Q: What does r2SCAN give for SrRhSi in No. 129?
A: The density is 4.88 g/cm3, the energy above the lowest-energy combination of other phases is -28 meV atom⁻¹, the crystal binding energy relative to isolated atoms is 4.81 eV/atom and the density of states at the Fermi energy is 0.43 per eV per atom.